Task: estimate the r2SCAN+rVV10 result for chalcopyrite BeGeAs<sub>2</sub>.
Answer: work of adhesion to Mg(0001) (r2SCAN+rVV10) 1.29 J/m^2

Q: What does r2SCAN+rVV10 give for Y<sub>2</sub>Ge (Cmcm) (partner: Mg(0001), face: (0 1 1))?
A: The work of adhesion to Mg(0001) (r2SCAN+rVV10) is 1.58 J/m^2, the wetting ratio with the magnesium (0001) surface calculated using r2SCAN with the rVV10 van der Waals correction is 1.117 and the interface energy with Mg(0001) (r2SCAN+rVV10) is 0.32 J/m^2.

Q: What does r2SCAN+rVV10 give for V<sub>4</sub>C<sub>3</sub> (Cmmm)?
A: The work of adhesion to Mg(0001) (r2SCAN+rVV10) is 2.02 J/m^2, the interface energy with Mg(0001) (r2SCAN+rVV10) is 0.82 J/m^2 and the wetting ratio with the magnesium (0001) surface calculated using r2SCAN with the rVV10 van der Waals correction is 1.423.

Q: What does r2SCAN+rVV10 give for Zr<sub>2</sub>GeTe (R3m)?
A: The work of adhesion to Mg(0001) (r2SCAN+rVV10) is 1.41 J/m^2 and the wetting ratio with the magnesium (0001) surface calculated using r2SCAN with the rVV10 van der Waals correction is 0.994.

Task: estimate the r2SCAN+rVV10 result for UCuAs<sub>2</sub> (P4/nmm).
Answer: work of adhesion to Mg(0001) (r2SCAN+rVV10) 2.00 J/m^2 and wetting ratio with the magnesium (0001) surface calculated using r2SCAN with the rVV10 van der Waals correction 1.409

Task: estimate the r2SCAN+rVV10 result for Zr<sub>5</sub>N<sub>2</sub> (C2/c).
Answer: work of adhesion to Mg(0001) (r2SCAN+rVV10) 2.69 J/m^2

Task: estimate the r2SCAN+rVV10 result for Zr4BN3 (Pm-3m).
Answer: work of adhesion to Mg(0001) (r2SCAN+rVV10) 1.35 J/m^2 and wetting ratio with the magnesium (0001) surface calculated using r2SCAN with the rVV10 van der Waals correction 0.955

Task: estimate the r2SCAN+rVV10 result for La<sub>2</sub>AlSb<sub>4</sub> (P-4m2) (partner: Mg(0001), face: (0 0 1)).
Answer: work of adhesion to Mg(0001) (r2SCAN+rVV10) 1.19 J/m^2 and wetting ratio with the magnesium (0001) surface calculated using r2SCAN with the rVV10 van der Waals correction 0.838

Task: estimate the r2SCAN+rVV10 result for In<sub>8</sub>SbAs<sub>7</sub> (F-43m).
Answer: work of adhesion to Mg(0001) (r2SCAN+rVV10) 1.03 J/m^2 and wetting ratio with the magnesium (0001) surface calculated using r2SCAN with the rVV10 van der Waals correction 0.728

Q: What does r2SCAN+rVV10 give for ScNiP (Pnma)?
A: The work of adhesion to Mg(0001) (r2SCAN+rVV10) is 1.35 J/m^2, the interface energy with Mg(0001) (r2SCAN+rVV10) is 1.27 J/m^2 and the wetting ratio with the magnesium (0001) surface calculated using r2SCAN with the rVV10 van der Waals correction is 0.957.

Task: estimate the r2SCAN+rVV10 result for Sc<sub>2</sub>Sn (Pnma).
Answer: work of adhesion to Mg(0001) (r2SCAN+rVV10) 1.61 J/m^2, interface energy with Mg(0001) (r2SCAN+rVV10) 0.36 J/m^2 and wetting ratio with the magnesium (0001) surface calculated using r2SCAN with the rVV10 van der Waals correction 1.136

Task: estimate the r2SCAN+rVV10 result for LaTc<sub>2</sub>Ge<sub>2</sub> (C2/m).
Answer: work of adhesion to Mg(0001) (r2SCAN+rVV10) 1.34 J/m^2 and wetting ratio with the magnesium (0001) surface calculated using r2SCAN with the rVV10 van der Waals correction 0.948

Task: estimate the r2SCAN+rVV10 result for CuNbTe2 (P63mc) (partner: Mg(0001)).
Answer: work of adhesion to Mg(0001) (r2SCAN+rVV10) 0.64 J/m^2, wetting ratio with the magnesium (0001) surface calculated using r2SCAN with the rVV10 van der Waals correction 0.451 and interface energy with Mg(0001) (r2SCAN+rVV10) 0.53 J/m^2

Task: estimate the r2SCAN+rVV10 result for Hf<sub>2</sub>TcIn (Fm-3m) (partner: Mg(0001)).
Answer: work of adhesion to Mg(0001) (r2SCAN+rVV10) 1.71 J/m^2, wetting ratio with the magnesium (0001) surface calculated using r2SCAN with the rVV10 van der Waals correction 1.209 and interface energy with Mg(0001) (r2SCAN+rVV10) 0.88 J/m^2

Q: What does r2SCAN+rVV10 give for Sc<sub>2</sub>Ge (Pnma)?
A: The work of adhesion to Mg(0001) (r2SCAN+rVV10) is 1.69 J/m^2.

Q: What does r2SCAN+rVV10 give for UFeAs<sub>2</sub> (P4/nmm) (partner: Mg(0001), face: (1 1 0))?
A: The work of adhesion to Mg(0001) (r2SCAN+rVV10) is 2.11 J/m^2 and the wetting ratio with the magnesium (0001) surface calculated using r2SCAN with the rVV10 van der Waals correction is 1.49.

Task: estimate the r2SCAN+rVV10 result for NaNi<sub>4</sub>Zn<sub>8</sub> (I4/mmm).
Answer: work of adhesion to Mg(0001) (r2SCAN+rVV10) 2.19 J/m^2